DFT results

With rev-vdW-DF2//r2SCAN+rVV10, we obtain for the reaction O-H* + Hf(NO3)4 → O-Hf(NO3)3* + HNO3 at a full inhibitor layer of bis(dimethylamino)dimethylsilane (bound by SiMe2(NMe2)2 + H* → SiC4H12N* + C2H7N; 1.7 per nm²) on amorphous HfO2 with 6.7 OH/nm² (slab cell with a surface area of 1.19 nm²) (remark: not checked against measurements; one patch of a glass that a learned potential made) a ΔE_rxn (separated reactants → adsorbed products) of -0.73 eV and a reaction energy between isolated reactants and isolated products of -1.11 eV.